At the r²SCAN+rVV10 level, (2,4-dimethylpentadienyl)(ethylcyclopentadienyl)ruthenium adsorbed on a full inhibitor layer of butylphosphonic acid (bound by BuPO3H2 + OH* → PC4H10O3* + H2O; 3.4 per nm²), less one molecule per cell, on a-SiO2 with an OH site density of 4.1 sites/nm² (A = 1.45 nm² per cell) (remark: not checked against measurements; one patch of a glass that a learned potential made; the slab has a lower form) shows a molecular adsorption energy (negative if bound) of -0.91 eV.
According to optB88-vdW//r²SCAN+rVV10, HfCl4 adsorbed on a full inhibitor layer of trichloro(propyl)silane (bound by Si(nPr)Cl3 → SiC3H7* + 3 Cl*; 1.3 per nm²) on bare W(110) (1.48 nm² cell) (remark: not checked against measurements) has a molecular adsorption energy (negative if bound) of -0.98 eV.
According to rev-vdW-DF2//r²SCAN+rVV10, bis(ethylbenzene)molybdenum adsorbed on a full inhibitor layer of acetylacetone (enol) (bound by Hacac + NH2* → C5H7O2* + NH3; 3.4 per nm²) on a-Si3N4 with 4.3 NH2/nm² and 4.3 NH/nm² (A = 1.16 nm² per cell) (remark: not checked against measurements; one patch of a glass that a learned potential made; the slab has a lower form) has a molecular adsorption energy (negative if bound) of -0.74 eV.
At the rev-vdW-DF2//r²SCAN+rVV10 level, tricarbonyl(1,3-cyclohexadiene)ruthenium adsorbed on a full inhibitor layer of trimethoxy(propyl)silane (bound by Si(nPr)(OMe)3 → SiC6H15O3* + ½ H2; 1.9 per nm²) on clean Ru(0001) (A = 1.57 nm² per cell) (remark: not checked against measurements; it binds more strongly between the inhibitors) shows a molecular adsorption energy (negative if bound) of -0.58 eV.